First-principles data

According to HSE06, neutral Ga on the Se site (GaSe) in a sheet of Ga₂SeS (32-atom cell) (remark: doubtful) has a calculated widest gap near the Fermi level of 0.735 eV, a calculated gap between filled and empty levels of 0.735 eV and a net spin moment of the cell of 1 μB.
At the PBE level, ScCdAlO₄ (R3m, #160) shows a calculated widest gap near the Fermi level of 2.200 eV and a calculated gap between filled and empty levels of 2.200 eV.
According to B3LYP, an As atom occupying a Se lattice site (AsSe) (site 3 of 3) in W₃MoSe₆Te₂ (Pmm2, #25) (1 in 12) (remark: doubtful) has a calculated widest gap near the Fermi level of 0.758 eV, a net spin moment of the cell of 0.000 μB and a largest spin moment on one atom of 0.000 μB.
According to PBE+U, CdZnS₂ (P3m1, #156) has a calculated widest gap near the Fermi level of 1.343 eV and a calculated gap between filled and empty levels of 1.343 eV.